Computed values

## the reaction SiCl2F2* → SiClF2* + Cl* on Ni/Si-terminated NiSi(111)
harmonic transition-state theory on r²SCAN+rVV10//rev-vdW-DF2 results
remark: the same calculation in rev-vdW-DF2 missed its lab check on barriers
log10 of the forward rate constant in s⁻¹ (200 °C): 5.3
log10 of the forward rate constant in s⁻¹ (300 °C): 6.5
log10 of the forward rate constant in s⁻¹ (400 °C): 7.3
log10 of the backward rate constant in s⁻¹ (300 °C, per site at unit coverages): -6.6
log10 of the reaction probability per collision from the gas (300 °C): -6.7

## adsorbate-free Co(0001), S atom (in C6H5S; bonded to C, and to 2 Co of the surface) of reacted PhSH (split into C6H5S (on Co) and H (on Co)), areal coverage of 1.19 per square nanometer
r²SCAN+rVV10 results
remark: other products may be lower
bond length S-C: 1.78 Å
shortest bond length S-Co (to the surface): 2.25 Å
longest bond length S-Co (to the surface): 2.31 Å
height above the adsorbate-free surface's top heavy atom: 1.9 Å

## amorphous HfO2 surface bearing 6.7 OH groups per nm², bis(ethylcyclopentadienyl)ruthenium adsorbed on a full inhibitor layer of ethanol (bound by EtOH + OH* → C2H5O* + H2O; 5.9 per nm²), 1.19 nm² supercell
optB88-vdW//r²SCAN+rVV10 results
remark: not checked against measurements; one patch of a glass that a learned potential made
molecular adsorption energy (negative if bound): -1.07 eV

## free-standing (100) slab of antipolar orthorhombic (Pbca) Hf0.5Zr0.5O2 with 6 cation layers, 10.0 x 5.2 x 5.1 Å reference cell for hkl, interleaved Hf and Zr planes, uncovered surfaces
r²SCAN+rVV10 results
remark: not checked against measurements
surface stress along the cell's 5.06 Å edge (positive if tensile): -2.37 N/m
surface stress perpendicular to the cell's 5.06 Å edge (positive if tensile): 0.72 N/m
magnitude of the shear surface stress along the cell's 5.06 Å edge: 0.00 N/m

## bare w-ZnO(10-10), surface O atom (bonded to 3 Zn, and to Hf of the adsorbate; 0.1 Å below the adsorbate-free surface's top heavy atom) beside the adsorbed product of the step Hf(NMe2)4 → Hf(NMe2)3* + NMe2*, areal coverage of 0.75 per square nanometer
r²SCAN on r²SCAN+rVV10 geometries results
remark: the product may have lower forms
Bader charge of O (ground state): -1.29 e
Bader charge of O (with the core hole, counting its charge): -0.81 e

## α-cristobalite SiO2(101) with 4.9 single silanols per nm², surface O atom (bonded to Si, and to W of the adsorbate; 0.1 Å above the adsorbate-free surface's top heavy atom) beside the adsorbed product of the step O-H* + WF6 → O-WF5* + HF, coverage 0.61 per nm²
HSE06 ΔSCF on r²SCAN+rVV10 geometries results
remark: its lab check passed, but had no case like this; the product may have lower forms
core-level O 1s binding energy (from the vacuum level of the adsorbate-free surface, calibrated to one measured line): 538.70 eV
core-level O 1s binding-energy shift (relative to the substrate's own line): 0.74 eV

## 2H-tungsten diselenide, Au_W, μi = μi(pure element) for every species
DFT-HSE06 results
remark: a hybrid suits this metal reservoir poorly; not checked against measurements
formation energy with Fermi level in mid gap: 5.77 eV
most stable charge with Fermi level in mid gap: 0.00 e
formation energy with Fermi level at valence band top (charge +1): 5.54 eV
formation energy with Fermi level at valence band top (charge 0): 5.77 eV
formation energy with Fermi level at valence band top (charge -1): 6.65 eV
formation energy with Fermi level at valence band top (charge -2): 7.97 eV

## silicon carbide (SiC) [P63mc, no. 186], (0001) 1SSF(4,2), polytype 6H, Zhdanov indices towards the silicon face, free electron carrier density 2×10²⁰ cm^-3
DFT-r2SCAN results
expansion normal to the fault: -0.001 Å

## gaseous Ge(dmamp)2⁻, doublet, rearranged, anion of: bis(1-dimethylamino-2-methyl-2-propoxo)germanium
ωB97X-D3(BJ) results
remark: the ion is at best metastable
zero-point energy: 10.860 eV

## amorphous Al2O3 surface bearing 7.2 OH groups per nm², H2 adsorbed on a full inhibitor layer of iodoethane (bound by EtI + H* → C2H5* + HI; 4.5 per nm²), 1.11 nm² supercell, gas pressure 10 Pa
transition-state theory on rev-vdW-DF2//r²SCAN+rVV10 results
remark: r2SCAN+rVV10 missed its lab check on layers' densities and losses; one patch of a glass that a learned potential made; the slab has a lower form
log10 of the equilibrium fractional coverage by the intact molecule, ignoring reactions (250 °C): -7.8

## [VCl5(H2O)](aq), octahedral, spin multiplicity 1
B3LYP-D4/C-PCM with no outer waters results
shortest bond length from V to Cl: 2.153 Å
longest bond length from V to Cl: 2.246 Å
bond length from V to water: 2.215 Å

## free-standing (011) slab of antipolar orthorhombic (Pbca) ZrO2 with 5 cation layers, indices based on a 10.1 × 5.3 × 5.1 Å unit cell, bare surfaces
r²SCAN+rVV10 results
remark: not checked against measurements
spacing between cation layers 1 and 2 (counted from the surface, mean of both faces): 1.651 Å
spacing between cation layers 2 and 3 (counted from the surface, mean of both faces): 1.910 Å

## AbC CbA-stacked bilayer PtS2 with antiparallel layer orientation, out-of-plane pressure of 4 GPa, stacking labeled bottom to top, anions in uppercase
rev-vdW-DF2 results
remark: not checked against measurements; sensitive to the choice of valence shells
energy (enthalpy) relative to AbC AcB stacking: 326.73 meV per unit cell
interlayer spacing between the facing atomic planes: 3.231 Å

## fcc rhodium metal, Ag_Rh
DFT-PBEsol results
remark: this method missed its lab check
change in formation energy at a hydrostatic volume change of -1.5%: 78 meV
change in formation energy at a hydrostatic volume change of +1.5%: -78 meV
change in formation energy at -2% biaxial strain in the (111) plane: 140 meV
change in formation energy at +2% biaxial strain in the (111) plane: -167 meV
change in formation energy at -1% strain under uniaxial stress along [100]: 18 meV
change in formation energy at +1% strain under uniaxial stress along [100]: -22 meV

## SiCH3* + H* → CH4* + Si* on an Co/Si-terminated CoSi(100) slab
rev-vdW-DF2 results
remark: this method missed its lab check
activation barrier from the separately adsorbed reactants: 1.63 eV

## He + Co system (two neutral atoms in free space), best candidate found for the electronic ground state
scalar-relativistic r²SCAN results
energy of the next electron configuration found above the lowest (0.1 Å apart): 0.69 eV
energy of the next electron configuration found above the lowest (0.125 Å apart): 0.20 eV
energy of the next electron configuration found above the lowest (0.15 Å apart): 0.20 eV
energy of the next electron configuration found above the lowest (0.2 Å apart): 0.70 eV
energy of the next electron configuration found above the lowest (0.25 Å apart): 1 eV
energy of the next electron configuration found above the lowest (1.1 Å apart): 0.77 eV

## amorphous Si3N4 with 4.3 NH2 and 4.3 NH per nm², etch step (*N)2SiF2 + HF(g) + NH3(g) → (*N)SiF3 + *NH + NH3(g) (HF breaking the Si-N back bond, with NH3 as the proton's relay; once the site has reacted with 1 HF), at the Si that starts bonded to F at 1.59, F at 1.61, N at 1.73 and N at 1.75 Å, whose 1.75 Å bond breaks, 1.16 nm² cell
r²SCAN+rVV10 results
remark: its edge-sharing tetrahedra may be unusually reactive; one patch of a glass that a learned potential made; one site of one small amorphous model; the surface is metastable, as it has a lower form
highest occupied level of the slab (after the step, with any gaseous product gone, relative to vacuum): -5.15 eV
lowest unoccupied level of the slab (after the step, with any gaseous product gone, relative to vacuum): -1.07 eV
change in the cell's outward dipole (after the step, with any gaseous product gone, from the surface before the step): -0.13 e Å

## monoclinic (P21/c) HfO2 with Er on 18.8% of the cation sites and compensating vacancies on 4.69% of the O sites, stress-free, one quasi-random Hf26Er6O61 cell
r²SCAN+rVV10 results
mean Born effective charge of Er: 3.84 e
mean Born effective charge of Hf: 5.03 e
mean Born effective charge of O: -2.52 e

## substitutional chlorine impurity (Cl_O) in amorphous In-Ga-Zn-O of composition In:Ga:Zn = 4:2:3, O site originally coordinated by three In atoms at 2.05, 2.10 and 2.11 Å
HSE06 (relaxed in HSE06) results
remark: a learned potential made the glass; not checked against measurements; one site in one model; includes a lasting rearrangement of the glass
transition level below conduction band (+1/-1): -0.74 eV

## an isolated pair of neutral H and Sn atoms, lowest electronic state found, head-on collision, by centre-of-mass energy
scalar-relativistic PBE0 results
remark: not checked against measurements
distance of closest approach (at 1000 eV): 0.2016 Å
distance of closest approach (at 3000 eV): 0.1079 Å

## a free-standing (11-20) film of 3 cation layers cut from α (corundum, R-3c) Ga2O3, indexed on a 5.0 × 5.0 × 13.4 Å cell, bare
HSE06 on r²SCAN+rVV10 geometries results
remark: this method missed its lab check; it may have no barrier to the lower form; only metastable; the k-mesh can miss a band edge
ionisation energy (from the bulk band edge, mean of both faces): 9.38 eV

## non-crystalline InGaZnO4, Zn atom (bonded to 4 O; 3.71 Å from the defect) at interstitial H (charge -1; as a hydroxyl; nearest metals Zn at 2.3 Å, Ga at 2.4 Å, Zn at 2.6 Å, Ga at 2.7 Å and Zn at 2.7 Å)
LAK on r²SCAN geometries results
remark: such values missed their lab check; a learned potential made the glass; the structure isn't a minimum in HSE06; it may ionize in a larger cell; metals trap two of the electrons, and in HSE06 such forms are almost never as stable as charge +1; includes a lasting rearrangement of the glass
quadrupole coupling C_Q of ⁶⁷Zn: 20.9 MHz

## substitutional chlorine impurity (Cl_O) in amorphous In-Ga-Zn-O of composition In:Ga:Zn = 1:3:6, O site originally coordinated by Ga (1.82 Å) and two Zn (1.87, 1.94 Å), EF at the CBM, referenced to ½Cl2 and ½O2
DFT-HSE06 results
remark: a learned potential made the glass; not checked against measurements; one site in one model; the ion has left its site, so it's more like an interstitial near a neutral vacancy
formation energy (charge -1): 2.34 eV

## adsorbed SiH2Cl on the Mo–Si-terminated t-MoSi2(110) surface (t = tetragonal)
rev-vdW-DF2 results
shortest bond from adsorbate Si to surface Si: 2.33 Å
shortest bond from adsorbate Si to surface Mo: 2.57 Å
shortest bond from adsorbate H to surface Mo: 1.84 Å
longest Si-H bond length within the adsorbate: 1.70 Å
Si-Cl bond length within the adsorbate: 2.11 Å

## clean (110) surface of copper, recoil ejection of Cu from the surface, primary knock-on atom: outermost Cu with 7 Cu–Cu bonds to the surface, 4.723 eV along the outward normal, 0.72 nm² simulation cell, 0 K, one trajectory
r²SCAN molecular dynamics results
magnetic moment within the Cu's atomic spheres (at 154.33 fs): 0.26 μB

## a regular Ge-Ge bond near the interface of GeO2 on Ge(001), 1.1 Å into the Ge from interface 1, total charge 0, reaction: Ge-Ge + H2 → Ge-H + H-Ge
r²SCAN+rVV10 + transition-state theory with a kT/h prefactor results
remark: one path at one site in one model; the reactants have a lower arrangement; not checked against measurements
log10 of the zero-point-corrected forward rate per second (at 125 °C): -12.6
log10 of the zero-point-corrected forward rate per second (at 400 °C): -2.0

## the aqueous cleavage of the Ge-O bond of Ge(OH)3-OSiH3 (a cluster model of SiGe's oxide) by acid hydrolysis with H3O⁺, 3 further explicit waters, etchant at 1 mol/L, an alternative to the lowest path found, associative path
LC-ωPBE-D3(BJ)/SMD//B3LYP-D4 results
remark: this method missed its lab check; probably too high, as the hydronium must stay beside the bond
Gibbs energy barrier at 25 °C (largest rise from the reactants or any minimum reached first): 71.1 kJ/mol

## the reaction Al(N(CH3)2)Cl* → Al(N(CH3)2)* + Cl* on Al/Sc-terminated Al3Sc(111)
harmonic transition-state theory on rev-vdW-DF2 results
remark: this method missed its lab check on barriers
log10 of the forward rate constant in s⁻¹ (200 °C): 8.9
log10 of the forward rate constant in s⁻¹ (300 °C): 9.7
log10 of the forward rate constant in s⁻¹ (400 °C): 10.3
log10 of the backward rate constant in s⁻¹ (300 °C, per site at unit coverages): 11.0

## CsCl-type MgRh [Pm-3m, no. 221]
RPBE results
lattice constant a: 3.1528 Å
lab value: a = 3.099 Å (CsCl type, 298 K)

## the aqueous cleavage of the Ge-O bond of GeCl(OH)2-OGeH3 (a cluster model of GeO2) by HCl, 3 further explicit waters, etchant at 1 mol/L, its parts already together, associative path
B3LYP-D4/C-PCM results
remark: this method missed its lab check
Gibbs energy rise at 25 °C (between the two points that set ωB97M-V's barrier): 26.1 kJ/mol

## W(110) + 8.0 F nm⁻² (terrace), etch step *WOF3 + *F → WOF4(g) (the W is an adatom, and takes F from the terrace), 1.13 nm² surface cell
RPBE//r²SCAN+rVV10 results
remark: not checked against measurements
activation barrier: 0.89 eV
reverse barrier (from an intermediate): 0.09 eV
overall barrier (largest rise from any state to a later one, desorption included): 1.34 eV

## amorphous In-Ga-O with In:Ga = 1:1, O atom (neighbours Ga at 1.87 Å (which has 3 O), In at 2.26 Å (6 O), In at 2.27 Å (6 O), In at 2.39 Å (6 O); 2.6 Å from the defect) at an O vacancy (charge +1; the missing O was bonded to 1 In and 2 Ga; nearest metals Ga at 1.9 Å, Ga at 2.0 Å, In at 2.5 Å, In at 2.9 Å and Ga at 3.2 Å)
HSE06 on r²SCAN geometries results
remark: not checked against measurements; a learned potential made the glass; it may ionize in a larger cell; this form is never the stable one in HSE06
isotropic ¹⁷O hyperfine coupling: -85.0 MHz
principal ¹⁷O hyperfine value (smallest in size): -74.0 MHz
principal ¹⁷O hyperfine value (middle in size): -74.0 MHz
principal ¹⁷O hyperfine value (largest in size): -107 MHz